Calculated properties

At the GGA-PBE level, ordered Hg$_{0.25}$Mg$_{0.375}$Zn$_{0.375}$S$_{0.5}$Se$_{0.5}$ (P1, #1) shows a direction-averaged hole mass m$_h$ (harmonic mean) of 0.314 m₀ and a mixing energy relative to HgZn$_3$S$_2$Se$_2$ and HgMg$_3$S$_2$Se$_2$ in the Cm structure of 5.240 meV per atom.

At the GLLB-SC level, a 2D slab of HgSbSe$_3$ shows a direction-averaged hole mass m$_h$ (harmonic mean) of 0.412 m₀.

At the LDA level, Sc8InGaAl2N12 (P-1) shows a direction-averaged hole mass m$_h$ (harmonic mean) of 0.677 m₀.

At the r²SCAN level, Ga2LuScO6 (Cm) (remark: doubtful) shows a direction-averaged hole mass m$_h$ (harmonic mean) of 1.633 m₀.

At the GGA-PBE level, MgTiO$_3$ (C2/m, #12) shows a direction-averaged hole mass m$_h$ (harmonic mean) of 2.598 m₀, a Hill shear modulus of 55.55 GPa, a polycrystalline Young's modulus (Hill) of 143.1 GPa, a Poisson's ratio (Hill) of 0.288 and a longitudinal acoustic velocity (polycrystalline average) of 7.439 km s⁻¹. Measurements on MgTiO3 (ilmenite structure, R-3) find a longitudinal speed of sound of 8.38 km/s (polycrystal).

At the WC level, a sheet of alpha-MgCl2 (R-3m) (2 layers) shows a direction-averaged hole mass m$_h$ (harmonic mean) of 6.397 m₀.

At the LDA level, Sc4MgZnO8 (F-43m) shows a direction-averaged hole mass m$_h$ (harmonic mean) of 1.073 m₀ and a mixing energy relative to Sc$_2$ZnO$_4$ and Sc$_2$MgO$_4$ in the Fd-3m structure of -3.120 meV per atom.

According to GGA-PBEsol, Y$_2$AsPO$_8$ (I-4m2, #119) has a direction-averaged hole mass m$_h$ (harmonic mean) of 3.462 m₀, a Hill shear modulus of 59.66 GPa, a polycrystalline Young's modulus (Hill) of 156.9 GPa, a highest Γ-point phonon frequency of the simulation cell of 1009 cm-1, a mixing energy relative to YAsO$_4$ and YPO$_4$ in the I41/amd structure of 6.636 meV per atom and a Poisson's ratio (Hill) of 0.315.

At the GGA-PBEsol level, Ag4TiS4 (I-42m) shows a direction-averaged hole mass m$_h$ (harmonic mean) of 1.220 m₀, a Hill shear modulus of 13.67 GPa, a polycrystalline Young's modulus (Hill) of 37.99 GPa, a C$_{11}$ of 100.3 GPa and a C$_{12}$ of 54.17 GPa.

According to rev-vdW-DF2, ordered GeSe$_{0.75}$Te$_{0.25}$ (Cmc2$_1$, #36) has a direction-averaged hole mass m$_h$ (harmonic mean) of 0.341 m₀.

According to GGA-PBEsol, SrCdSbF (P4/nmm, #129) (remark: doubtful) has a direction-averaged hole mass m$_h$ (harmonic mean) of 0.282 m₀.

According to PBE+D4, GaAl2In2Sb5 (Cm) has a direction-averaged hole mass m$_h$ (harmonic mean) of 0.067 m₀ and a mixing energy relative to GaAl$_4$Sb$_5$ and GaIn$_4$Sb$_5$ in the Imm2 structure of 3.204 meV per atom.

At the GGA-PBE level, Li4Zn3CdAs4 (P-43m) shows a direction-averaged hole mass m$_h$ (harmonic mean) of 0.080 m₀, a Hill shear modulus of 36.85 GPa, a polycrystalline Young's modulus (Hill) of 89.68 GPa, a highest Γ-point phonon frequency of the simulation cell of 353.1 cm-1, a mixing energy relative to LiCdAs and LiZnAs in the F-43m structure of 6.389 meV per atom and a Poisson's ratio (Hill) of 0.217.

According to TPSS, ordered In$_{0.2}$Ga$_{0.4}$Al$_{0.4}$P (Pm, #6) has a direction-averaged hole mass m$_h$ (harmonic mean) of 0.290 m₀.

According to r²SCAN+rVV10, Mg$_4$Zn$_2$CdO$_7$ (C2/m, #12) has a direction-averaged hole mass m$_h$ (harmonic mean) of 1.234 m₀ and a mixing energy relative to Mg$_4$Zn$_3$O$_7$ and Mg$_4$Cd$_3$O$_7$ in the C2/m structure of 20.64 meV per atom.

According to WC, CsTlSnCl$_6$ (F-43m, #216) (remark: doubtful) has a direction-averaged hole mass m$_h$ (harmonic mean) of 1.515 m₀.

According to GGA-PBE, ordered AlP$_{0.75}$As$_{0.25}$ (I2$_1$2$_1$2$_1$, #24) has a direction-averaged hole mass m$_h$ (harmonic mean) of 0.320 m₀, a Hill shear modulus of 45.08 GPa, a polycrystalline Young's modulus (Hill) of 113.5 GPa and a highest Γ-point phonon frequency of the simulation cell of 446.1 cm-1.

According to revTPSS, MgLa2O4 (I4/mmm) (remark: doubtful) has a direction-averaged hole mass m$_h$ (harmonic mean) of 1.726 m₀.

At the LAK level, ordered Na$_{0.5}$Li$_{0.5}$Ta$_{0.5}$Nb$_{0.5}$O$_3$ (R3, #146) shows a direction-averaged hole mass m$_h$ (harmonic mean) of 2.586 m₀.

According to r²SCAN+D3(BJ), a 2D slab of ordered HfS$_{0.5}$Se$_{1.5}$ (Pm, #6) (2-layer stack) has a direction-averaged hole mass m$_h$ (harmonic mean) of 0.210 m₀.

According to r²SCAN, ordered Cs$_{0.5}$Rb$_{0.5}$PbCl$_{1.5}$I$_{0.5}$Br (Pmm2, #25) has a direction-averaged hole mass m$_h$ (harmonic mean) of 0.209 m₀.

According to GGA-PBEsol, HfSiO$_4$ (Cmmm, #65) has a direction-averaged hole mass m$_h$ (harmonic mean) of 1.690 m₀.

According to optB86b-vdW, Bi4S3Te3 (Cm) has a direction-averaged hole mass m$_h$ (harmonic mean) of 0.313 m₀.

According to GGA-PBEsol, Sn2GeN4 (P21/m) (remark: doubtful) has a direction-averaged hole mass m$_h$ (harmonic mean) of 4.358 m₀.